Calculated properties

Compound	System	Functional	Remark	Result
polar orthorhombic (Pca21) Hf0.5Zr0.5O2 with Ge on 3.12% of the cation sites and Ti on 3.12% of the cation sites	stress-free, one quasi-random Hf15Zr15GeTiO64 cell	r²SCAN	-	one third of the trace of the static dielectric tensor at fixed strain 26.1; ε_11^S (static, a = long axis) 21.1; low-frequency dielectric constant along [010], clamped cell 28.9; ε_c at fixed strain (static, polar axis) 28.2
anatase TiO2 with 5 Ge for Ti in 8 formula units	one quasi-random cell, stress-free, space group P2, the ideal anatase cell's axes a ≤ b, single domain at 0 K and fixed strain	DFT-LDA	the same calculation in r2SCAN+rVV10 missed its lab check	mean static dielectric constant ε_0 16.3; a-axis static dielectric constant 17.8; static ε_r along b 17.8; c-axis static κ 13.5
(Ga, F) co-substituted perovskite SrHfO3 (1 Ga on Hf sites and 1 F on O sites per 8 formula units)	lowest arrangement found, stress-free, space group P1, pseudocubic axes a ≤ b ≤ c, single domain at 0 K and fixed strain	GGA-PBEsol	the same calculation in r2SCAN+rVV10 missed its lab check	mean static dielectric constant ε_0 27.9; a-axis static dielectric constant 26.6; static ε_r along b 26.5; c-axis static κ 30.6
SrTiO3 (perovskite, 4 f.u. cell, 1 Hf in place of Ti)	(111) film at +2% biaxial strain, space group P1, pseudocubic axes a ≤ b ≤ c, single domain at 0 K and fixed strain	DFT-LDA	the same calculation in r2SCAN+rVV10 missed its lab check; for one orientation of the dopants; the cell is polar, so this may be a frozen ferroelectric's response; omits the quantum motion that keeps real SrTiO3 non-polar	mean static dielectric constant ε_0 83.9; static k value in the film thickness direction 97.4; a-axis static dielectric constant 103; static ε_r along b 99.1; c-axis static κ 49.7
indium-doped HfO2, monoclinic P21/c polymorph, 6.25% cation-site substitution, 1.56% of O sites vacant as compensation	clamped to the polar phase's (111) plane at -2% biaxial strain, in its own lowest orientation, one quasi-random Hf30In2O63 cell	GGA-PBEsol	not checked against measurements; the monoclinic phase is strongly distorted	one third of the trace of the static dielectric tensor at fixed strain 20.9; strain-clamped static permittivity along the film normal, long axis at ~55° and twofold axis at ~55° to the normal, normal within its acute angle 20.6; orientationally averaged ε_∞ 4.92; ε_min^S (static, smallest principal value) 15.3; median principal value of the static relative permittivity tensor, constant strain 20.7; largest eigenvalue of the static dielectric tensor at fixed strain 26.8
tetragonal (P42/nmc) ZrO2 co-doped with 9.38 at.% Al and 9.38 at.% V (cation basis)	stress-free, one quasi-random Zr26Al3V3O64 cell	HSE	the same calculation in r2SCAN+rVV10 missed its lab check; the tetragonal cell is distorted, and is tetragonal only on average; the cell is held, and may deform if free; linear only in small fields	one third of the trace of the static dielectric tensor at fixed strain 32.2; ε_min^S (static, smallest principal value) 19.8; median principal value of the static relative permittivity tensor, constant strain 35.9; largest eigenvalue of the static dielectric tensor at fixed strain 41.0
(Ga, F) co-substituted perovskite BaTiO3 (1 Ga on Ti sites and 1 F on O sites per 8 formula units)	lowest arrangement found, stress-free, space group Cm, pseudocubic axes a ≤ b ≤ c, single domain at 0 K and fixed strain	r2SCAN+rVV10 with PBEsol's Born charges and ε∞	this method missed its lab check; functionals disagree over twofold along one direction; the cell is polar, so this may be a frozen ferroelectric's response	mean static dielectric constant ε_0 80.5; a-axis static dielectric constant 107; static ε_r along b 107; c-axis static κ 27.1
tetragonal (P42/nmc) Hf0.5Zr0.5O2 with La on 6.25% of the cation sites, Si on 3.12% of the cation sites and compensating vacancies on 1.56% of the O sites	stress-free, one quasi-random Zr15Hf14La2SiO63 cell	DFT-LDA	the same calculation in r2SCAN+rVV10 missed its lab check	one third of the trace of the static dielectric tensor at fixed strain 34.6; ε_min^S (static, smallest principal value) 24.2; median principal value of the static relative permittivity tensor, constant strain 38.0; largest eigenvalue of the static dielectric tensor at fixed strain 41.4
rock-salt MgO with 3 Be for Mg in 16 formula units	one quasi-random cell, stress-free, space group P1, pseudocubic axes a ≤ b ≤ c, single domain at 0 K and fixed strain	DFT-LDA	the same calculation in r2SCAN+rVV10 missed its lab check; r2SCAN+rVV10 misses the rise in permittivity seen in real (Be,Mg)O films	mean static dielectric constant ε_0 9.84; a-axis static dielectric constant 9.88; static ε_r along b 10.4; c-axis static κ 9.25
P21/c monoclinic phase of Hf0.5Zr0.5O2 with Ti dopants occupying 6.25% of cation sites	clamped to the polar phase's (111) plane at +2% biaxial strain, in its own lowest orientation, one quasi-random Hf15Zr15Ti2O64 cell	r²SCAN	not checked against measurements	one third of the trace of the static dielectric tensor at fixed strain 21.7; static permittivity normal to the film at fixed strain, with its long axis at about 55° to the film's normal, its twofold axis at about 55° to the film's normal and the normal within its obtuse angle 22.6; orientationally averaged ε_∞ 4.97; ε_min^S (static, smallest principal value) 17.2; median principal value of the static relative permittivity tensor, constant strain 23.4; largest eigenvalue of the static dielectric tensor at fixed strain 24.5
P42/nmc tetragonal ZrO2:(Nb,N), Nb on 6.25% of cation sites, N on 3.12% of anion sites	stress-free, one quasi-random Zr30Nb2O62N2 cell	DFT-LDA	the same calculation in r2SCAN+rVV10 missed its lab check	one third of the trace of the static dielectric tensor at fixed strain 41.3; ε_min^S (static, smallest principal value) 21.0; median principal value of the static relative permittivity tensor, constant strain 49.9; largest eigenvalue of the static dielectric tensor at fixed strain 52.8
dysprosium-doped Hf0.5Zr0.5O2, monoclinic P21/c polymorph, 18.8% cation-site substitution, 4.69% of O sites vacant as compensation	stress-free, one quasi-random Hf13Zr13Dy6O61 cell	r2SCAN+rVV10	-	one third of the trace of the static dielectric tensor at fixed strain 17.7; ε_min^S (static, smallest principal value) 15.7; median principal value of the static relative permittivity tensor, constant strain 18.3; largest eigenvalue of the static dielectric tensor at fixed strain 19.2
rutile TiO2 with 1 Ba_Ti and 1 V_O per 16-f.u. cell	lowest arrangement found, stress-free, space group P1, the ideal rutile cell's axes a ≤ b, single domain at 0 K and fixed strain	r2SCAN+rVV10 with PBEsol's Born charges and ε∞	this method missed its lab check; the rutile cell is partly reconstructed; the rutile cell can't hold a distortion that may lower it; the cell is polar, so this may be a frozen ferroelectric's response; undoped rutile TiO2 comes out much too soft	mean static dielectric constant ε_0 61.8; a-axis static dielectric constant 50.2; static ε_r along b 60.0; c-axis static κ 75.3
tetragonal (P42/nmc) Hf0.75Zr0.25O2 with La on 6.25% of the cation sites and compensating vacancies on 1.56% of the O sites	stress-free, one quasi-random Hf23Zr7La2O63 cell	HSE	the same calculation in r2SCAN+rVV10 missed its lab check; the tetragonal cell is distorted, and is tetragonal only on average; the cell is held, and may deform if free; linear only in small fields	one third of the trace of the static dielectric tensor at fixed strain 30.7; ε_min^S (static, smallest principal value) 24.2; median principal value of the static relative permittivity tensor, constant strain 33.3; largest eigenvalue of the static dielectric tensor at fixed strain 34.5
polar orthorhombic (Pca21) Hf0.5Zr0.5O2 with Gd on 6.25% of the cation sites, Sc on 6.25% of the cation sites and compensating vacancies on 3.12% of the O sites	stress-free, one quasi-random Hf14Zr14Gd2Sc2O62 cell	r2SCAN+rVV10	the polar phase is strongly distorted	one third of the trace of the static dielectric tensor at fixed strain 26.4; ε_11^S (static, a = long axis) 21.0; low-frequency dielectric constant along [010], clamped cell 26.6; ε_c at fixed strain (static, polar axis) 31.6
scandium-doped ZrO2, monoclinic P21/c polymorph, 6.25% cation-site substitution, 1.56% of O sites vacant as compensation	stress-free, one quasi-random Zr30Sc2O63 cell	GGA-PBEsol	-	one third of the trace of the static dielectric tensor at fixed strain 20.2; ε_min^S (static, smallest principal value) 17.0; median principal value of the static relative permittivity tensor, constant strain 21.0; largest eigenvalue of the static dielectric tensor at fixed strain 22.6
anatase TiO2 with 1 Be for Ti and 2 F for O in 16 formula units	lowest arrangement found, stress-free, space group P1, the ideal anatase cell's axes a ≤ b, single domain at 0 K and fixed strain	GGA-PBEsol	the same calculation in r2SCAN+rVV10 missed its lab check; the cell is polar, so this may be a frozen ferroelectric's response	mean static dielectric constant ε_0 46.8; a-axis static dielectric constant 53.6; static ε_r along b 60.8; c-axis static κ 26.1
Be-substituted polar orthorhombic HfO2 with Be on 3.12% of cation sites and 1.56% of the O sites vacant to compensate it	(001) film at -2% biaxial strain, one quasi-random Hf31BeO63 cell	r2SCAN+rVV10	not checked against measurements	one third of the trace of the static dielectric tensor at fixed strain 19.6; static dielectric constant normal to the film at fixed strain 21.1; orientationally averaged ε_∞ 4.67; ε_11^S (static, a = long axis) 17.2; low-frequency dielectric constant along [010], clamped cell 20.6; ε_c at fixed strain (static, polar axis) 21.1
tetragonal (P42/nmc) Hf0.5Zr0.5O2 with N on 3.12% of the anion sites and compensating vacancies on 1.56% of the O sites	clamped to the polar phase's (001) plane at 0% biaxial strain, in its own lowest orientation, one quasi-random Hf16Zr16O61N2 cell	r2SCAN+rVV10	this method missed its lab check; the tetragonal cell is distorted, and is tetragonal only on average; linear only in small fields	one third of the trace of the static dielectric tensor at fixed strain 47.7; static permittivity normal to the film at fixed strain, with its fourfold axis in the film's plane 76.8; ε_min^S (static, smallest principal value) 19.4; median principal value of the static relative permittivity tensor, constant strain 46.4; largest eigenvalue of the static dielectric tensor at fixed strain 77.2
Sn-doped t-ZrO2 (P42/nmc) with 6.25% cation substitution and 1.56% of O sites vacant, the vacancies left uncompensated	stress-free, one quasi-random Zr30Sn2O63 cell	HSE	the same calculation in r2SCAN+rVV10 missed its lab check; the tetragonal cell is distorted, and is tetragonal only on average	one third of the trace of the static dielectric tensor at fixed strain 38.0; ε_min^S (static, smallest principal value) 19.3; median principal value of the static relative permittivity tensor, constant strain 43.5; largest eigenvalue of the static dielectric tensor at fixed strain 51.2
polar orthorhombic (Pca21) ZrO2 with Ba on 3.12% of the cation sites and compensating vacancies on 1.56% of the O sites	(111) film at +3% biaxial strain, one quasi-random Zr31BaO63 cell	GGA-PBEsol	not checked against measurements	one third of the trace of the static dielectric tensor at fixed strain 32.5; static dielectric constant normal to the film at fixed strain 31.2; orientationally averaged ε_∞ 5.45; ε_11^S (static, a = long axis) 24.9; low-frequency dielectric constant along [010], clamped cell 34.2; ε_c at fixed strain (static, polar axis) 38.5
tetragonal (P42/nmc) Hf0.5Zr0.5O2 with Ba on 6.25% of the cation sites and compensating vacancies on 3.12% of the O sites	clamped to the polar phase's (001) plane at -2% biaxial strain, in its own lowest orientation, one quasi-random Hf15Zr15Ba2O62 cell	DFT-LDA	the same calculation in r2SCAN+rVV10 missed its lab check; the tetragonal cell is distorted, and is tetragonal only on average	one third of the trace of the static dielectric tensor at fixed strain 26.6; static ε_33^S/ε_0 (axis 3 along both the film normal and the fourfold axis) 24.2; ε_min^S (static, smallest principal value) 23.1; median principal value of the static relative permittivity tensor, constant strain 26.7; largest eigenvalue of the static dielectric tensor at fixed strain 30.0
rs-MgO (16-f.u. supercell, 2 Mg replaced with Be)	one quasi-random cell, (001) film at +1% biaxial strain, space group P1, pseudocubic axes a ≤ b, single domain at 0 K and fixed strain	GGA-PBEsol	the same calculation in r2SCAN+rVV10 missed its lab check; r2SCAN+rVV10 misses the rise in permittivity seen in real (Be,Mg)O films	mean static dielectric constant ε_0 10.6; static k value in the film thickness direction 9.39; a-axis static dielectric constant 10.9; static ε_r along b 11.6; c-axis static κ 9.39
strontium-doped Hf0.75Zr0.25O2, monoclinic P21/c polymorph, 3.12% cation-site substitution, 1.56% of O sites vacant as compensation	stress-free, one quasi-random Hf23Zr8SrO63 cell	GGA-PBEsol	-	one third of the trace of the static dielectric tensor at fixed strain 19.0; ε_min^S (static, smallest principal value) 15.8; median principal value of the static relative permittivity tensor, constant strain 19.8; largest eigenvalue of the static dielectric tensor at fixed strain 21.3